{"formula": "ZrTiS2Se2", "sg": "Pm, No. 6", "case": "As_S (next to 1 Ti and 2 Zr), site fraction 1/8", "xc": "LDA", "remark": "doubtful: it includes the strain energy of another functional's geometry", "substitution energy [eV]": 2.3}
{"formula": "SnGe2SiO8", "sg": "P2, No. 3", "case": "V_O⁰ (next to 1 Ge, 1 Si and 1 Sn), 24-atom supercell", "xc": "HSE06", "computed widest gap near the Fermi level [eV]": 3.106, "computed gap between filled and empty levels [eV]": 3.106}
{"formula": "W2MoSiGe5", "sg": "C2", "xc": "PBEsol", "volume [Å³/atom]": 15}
{"formula": "La2Sn", "sg": "P63/mmc", "case": "(10-10) surface, 19.7 Å film", "xc": "PBE", "mean distance to the nearest neighbour [Å]": 3.185, "distance between the film's outermost nuclei [Å]": 17.82, "shortest distance between two atoms [Å]": 3.104}
{"formula": "TaGe2Sb", "sg": "R3m, No. 160", "case": "(11-20) slab, 7.3-Å-thick slab", "xc": "PW91", "density of states within about 0.2 eV of the Fermi level [states/eV per atom]": 0.429}
{"formula": "Sc6CdIn", "sg": "P-6m2, No. 187", "case": "C_i⁰, vs. pure elements, 24 atoms/cell", "xc": "AM05", "remark": "doubtful: it includes the strain energy of another functional's geometry", "defect formation energy [eV]": -1.9}
{"formula": "B20 MnSi", "xc": "r²SCAN", "lattice constant a [Å]": 4.557, "experimental value": "a = 4.56 Å (cubic)"}
{"formula": "Ga2AlAs2Sb", "sg": "P3m1, No. 156", "case": "(11-20) slab, 10.3-Å-thick slab", "xc": "r²SCAN", "surface energy [J/m2]": 0.6}
{"formula": "Fe2CuPdN", "sg": "P4/mmm, No. 123", "xc": "SevenNet-l3i5 (machine-learned potential)", "volume [Å³/atom]": 11}
{"formula": "diamond-cubic Ge", "sg": "Fd-3m", "case": "(001) surface, 14.4 Å film, hydrogen-capped", "xc": "PBE", "distance between the film's outermost nuclei other than H [Å]": 12.82, "shortest distance between two atoms other than H [Å]": 2.469}
{"formula": "NaTiWO4", "sg": "P3m1", "xc": "PBE+D3(BJ)", "density of states within about 0.2 eV of the Fermi level [states/eV per atom]": 0.431, "spin polarisation near the Fermi level [%]": 40.39, "largest spin moment on one atom [μB]": 0.388}
{"formula": "Ta3VZr4C4N4", "sg": "P3m1", "xc": "SevenNet-l3i5 (machine-learned potential)", "bulk modulus [GPa]": 259}
{"formula": "Mg2HfTiO6", "sg": "P4mm, No. 99", "xc": "PBEsol", "volume [Å³/atom]": 13}
{"formula": "Ga3P2As", "sg": "P-4m2", "case": "neutral P-on-As antisite, 24-atom cell, from the pure elements", "xc": "PBEsol", "defect formation energy [eV]": -0.2}
{"formula": "NaTl-type LiZn", "case": "(111) slab, 3.6-Å-thick slab", "xc": "PBE", "work function [eV]": 2.9}
{"formula": "HfO2", "sg": "P42/nmc", "case": "neutral Hf interstitial, 24-atom cell, Hf-rich", "xc": "AM05", "remark": "doubtful: it includes the strain energy of another functional's geometry", "defect formation energy [eV]": 3.9}
{"formula": "Al4PSb3", "sg": "Amm2, No. 38", "xc": "PET-OMAD-S (machine-learned potential)", "elastic Debye temperature [K]": 299.9}
{"formula": "CdZn6O7", "sg": "C2/m, No. 12", "case": "V_O⁰ (site 2 of 4), vs. pure elements, 42 atoms/cell", "xc": "PBE", "defect formation energy [eV]": 3.3}
{"formula": "Ru2PtNi", "sg": "Pmmm, No. 47", "xc": "MACE-MPA-0 (machine-learned potential)", "lowest optical phonon at the zone centre (negative if imaginary) [cm⁻¹]": 117.4}
{"formula": "TiAl3O6", "sg": "R3", "xc": "PBEsol", "volume [Å³/atom]": 9}
{"formula": "HfZrC2", "sg": "R-3m, No. 166", "case": "(11-20) slab, 9.8-Å-thick slab", "xc": "PET-OMat-S (machine-learned potential)", "surface energy [J/m2]": 3.1}
{"formula": "CoSbO4", "sg": "Imma, No. 74", "case": "(110) slab, 8.4-Å-thick slab", "xc": "HSE03", "computed band gap [eV]": 2.7}
{"formula": "MoSeTe", "sg": "Pm", "case": "Sb substituting for Te (site 3 of 4), 25% Sb", "xc": "r2SCAN+rVV10", "density of states within about 0.4 eV of the Fermi level [states/eV per atom]": 0.408}
{"formula": "fluorite SrF2", "sg": "Fm-3m", "case": "(110) surface, 6.0 Å film", "xc": "LDA", "electron affinity [eV]": 1.1}
{"formula": "Co3V2Si4", "sg": "P-3m1, No. 164", "case": "Pd_Co (next to 4 Si and 4 V), 16.7% Pd substitution", "xc": "LAK", "density of states within about 0.4 eV of the Fermi level [states/eV per atom]": 0.507}
{"formula": "W2CrMoO12", "sg": "Pmm2, No. 25", "xc": "PBEsol", "mean distance from Cr to its 4 nearest neighbours [Å]": 1.707}
{"formula": "Cd2Zn8S8TeSe", "sg": "Pm", "xc": "PBEsol0", "computed band gap [eV]": 2.3}
{"formula": "HfSSe", "sg": "P2_1/m, No. 11", "case": "atomically thin sheet, 2 monolayers", "xc": "PBE+D3(BJ)", "ionization energy [eV]": 5.7}
{"formula": "GaP", "sg": "P3m1, No. 156", "case": "Ge_P, site fraction 1/18", "xc": "LDA", "remark": "doubtful", "net spin moment of the cell [μB]": 0.000, "largest spin moment on one atom [μB]": 0.000}
{"formula": "Lu2Si4TaNbO16", "sg": "P-4m2, No. 115", "xc": "PBE", "hole mass (harmonic mean over directions) [m_e]": 2.484}
{"formula": "Sr2PbBaHF7", "sg": "Pm, No. 6", "xc": "SevenNet-0 (machine-learned potential)", "volume [Å³/atom]": 18}
{"formula": "InGaNAs", "sg": "P3m1, No. 156", "case": "Sn_As (4-fold site), site fraction 1/8", "xc": "LAK", "density of states within about 0.4 eV of the Fermi level [states/eV per atom]": 0.108}